DFT results

At the r²SCAN+rVV10 level, an orthorhombic (Pca2_1) Hf0.5Zr0.5O2(001) ferroelectric capacitor with Ti-terminated TiN(111) electrodes at zero bias (8 cation planes thick, ordered alloy, at +1% biaxial strain, rock-salt TiN strained to fit the film, abrupt single-domain model, polarization counted from cubic fluorite) (remark: not checked against measurements) shows an out-of-plane E-field in the film (negative if depolarizing) of -0.6 MV/cm. According to LDA on r²SCAN+rVV10 geometries, a ferroelectric Pca2_1 Hf0.5Zr0.5O2(111) film sandwiched between Ru(0001) electrodes under short-circuit conditions (6 cation planes thick, ordered alloy, hcp Ru strained to fit the film, abrupt single-domain model, polarization counted from cubic fluorite, with Zr in place of all the outermost cations at its top interface, polarized toward the top interface) (remark: not checked against measurements) has an out-of-plane E-field in the film (negative if depolarizing) of 1.7 MV/cm. At the LDA on r²SCAN+rVV10 geometries level, a ferroelectric Pca2_1 HfO2(111) film sandwiched between Ru(0001) electrodes under short-circuit conditions (6 cation planes thick, hcp Ru strained to fit the film, abrupt single-domain model, polarization counted from cubic fluorite, with 1 O removed for each outermost cation at its top interface, polarized toward the top interface) (remark: not checked against measurements) shows an out-of-plane E-field in the film (negative if depolarizing) of -2.1 MV/cm. According to PBEsol on r²SCAN+rVV10 geometries, a tetragonal-phase (P4mm) BaTiO3 (001) capacitor with a SrO-ended SrRuO3(001) lower electrode and an Ag(001) upper electrode, shorted (17 cation planes terminated by TiO2, cubic perovskite SrRuO3 and fcc Ag electrodes strained to the film, abrupt, single domain, P pointing away from the top electrode after spontaneous back-switching from the opposite direction) (remark: not checked against measurements; sensitive to spin; carriers spilled into the film in r2SCAN+rVV10, so barriers and fields reflect a pinned band edge, not the interface) has an out-of-plane E-field in the film (negative if depolarizing) of 0.2 MV/cm. At the r²SCAN+rVV10 level, a shorted capacitor of tetragonal (P4mm) KNbO3 (001) between TiN(001) electrodes (17 cation planes thick, ending in KO, rock-salt TiN strained to fit the film, started as one domain, polarity named as it started) (remark: not checked against measurements; the electrode is strained by up to 6.0%; the film split into two opposed domains, so its polarization and field are only means; carriers spilled into the film in r2SCAN+rVV10, so barriers and fields reflect a pinned band edge, not the interface; rough, as the potential in the film isn't linear) shows an out-of-plane E-field in the film (negative if depolarizing) of 0.1 MV/cm. At the r²SCAN+rVV10 level, a shorted capacitor of polar (Pca21) Hf0.5Zr0.5O2 (111) between Ir(111) electrodes (6 cation planes thick, ordered alloy, fcc Ir strained to fit the film, abrupt single-domain model, polarization counted from cubic fluorite, with 1/2 O added and 1/2 H added for each outermost cation at its top interface, polarized toward the top interface) (remark: not checked against measurements) shows an out-of-plane E-field in the film (negative if depolarizing) of 4.7 MV/cm. At the r²SCAN+rVV10 level, a shorted HfO2-based FeCAP (Pca21 phase, (111) orientation) with Au(111) electrodes (6 cation monolayers, single-domain state, abrupt contacts to face-centred cubic Au strained onto the film, P defined relative to centrosymmetric cubic fluorite) (remark: not checked against measurements; the electrode is strained by up to 7.7%; an electrode reconstructed) shows an out-of-plane E-field in the film (negative if depolarizing) of -3.8 MV/cm. At the RPBE on r²SCAN+rVV10 geometries level, a shorted capacitor of wurtzite Al0.67Sc0.33N (0001) on Pt(111) and under W-ended WN(0001) (8 cation planes thick, ordered alloy with zigzag chains of the rarer cation, fcc Pt and NiAs-type WN strained to fit the film, abrupt single-domain model, polarized away from the top interface) (remark: not checked against measurements) shows an out-of-plane E-field in the film (negative if depolarizing) of 7.9 MV/cm. According to RPBE on r²SCAN+rVV10 geometries, tetragonal (P4mm) KNbO3(001) sandwiched between short-circuited Ag(001) electrodes (17 cation planes thick, ending in NbO2, fcc Ag strained to fit the film, started as one domain, polarity named as it started) (remark: not checked against measurements; the film split into two opposed domains, so its polarization and field are only means; sensitive to the k-mesh; carriers spilled into the film in r2SCAN+rVV10, so barriers and fields reflect a pinned band edge, not the interface; rough, as the potential in the film isn't linear) has an out-of-plane E-field in the film (negative if depolarizing) of 0.1 MV/cm. According to RPBE on r²SCAN+rVV10 geometries, a tetragonal-phase (P4mm) PbTiO3 (001) capacitor with a SrO-ended SrRuO3(001) lower electrode and an Ag(001) upper electrode, shorted (17 cation planes terminated by TiO2, cubic perovskite SrRuO3 and fcc Ag electrodes strained to the film, abrupt, single domain, P pointing away from the top electrode after spontaneous back-switching from the opposite direction) (remark: not checked against measurements; the top electrode is strained by up to 5.0%; sensitive to the k-mesh; carriers spilled into the film in r2SCAN+rVV10, so barriers and fields reflect a pinned band edge, not the interface) has an out-of-plane E-field in the film (negative if depolarizing) of -3.4 MV/cm. At the RPBE on r²SCAN+rVV10 geometries level, a ferroelectric Pca2_1 Hf0.5Zr0.5O2(001) film sandwiched between Mo(110) electrodes under short-circuit conditions (8 cation planes thick, ordered alloy, bcc Mo strained to fit the film, abrupt single-domain model, polarization counted from cubic fluorite, with 1 O added for each outermost cation at its top interface, polarized toward the top interface) (remark: not checked against measurements) shows an out-of-plane E-field in the film (negative if depolarizing) of 0.1 MV/cm. At the PBEsol on r²SCAN+rVV10 geometries level, a shorted capacitor of wurtzite Al0.86Sc0.14N (0001) between Al(111) electrodes (8 cation planes thick, ordered alloy with zigzag chains of the rarer cation, fcc Al strained to fit the film, abrupt single-domain model) (remark: not checked against measurements; an electrode reconstructed) shows an out-of-plane E-field in the film (negative if depolarizing) of 1.3 MV/cm.